1. GaInO3 (space group R-3), (0001) surface, 18.8 Å film: PBE0@PBE theoretical smallest direct gap 4.027 eV [experimental value: bulk GaInO3 (β-Ga2O3 type, C2/m): band gap = 3.3 eV (approximate)]
2. Li2TaNbO6 (space group R-3), (11-20) surface, 7.7 Å film: PBE0@PBE theoretical smallest direct gap 5.411 eV
3. InP (110), 12.6 Å film: HSE06@PBE theoretical smallest direct gap 1.570 eV [experimental value: bulk InP (F-43m): band gap = 1.29 eV (298 K)]
4. FeSbS (space group P21/c): HSEsol theoretical smallest direct gap 1.712 eV